Calculated properties

* MgZnO2 (Pmc21) with F on 6.25% of the O sites (2.6×10²¹ cm⁻³), ordered alloy, periodic array of neutral dopants, site beside 2 Mg and 2 Zn, at the undoped r2SCAN lattice, site symmetry m, no spin-orbit coupling: DFT-r2SCAN (remark: the same calculation in HSE06 missed its lab check; another form is close in energy, and other methods may prefer it) rigid-band optical effective mass of the undoped host along the a axis at the same electron density 0.591 m0, optical effective mass along b of the undoped host in the rigid-band approximation at the same electron concentration 0.612 m0, optical effective mass along the c axis (undoped host, rigid bands, same electron concentration) 0.599 m0